## In4Pd3Ir in P4/mmm
DFT (PBEsol) results
remark: without LO-TO splitting
highest phonon wavenumber at q = 0 (without LO–TO splitting): 178 cm⁻¹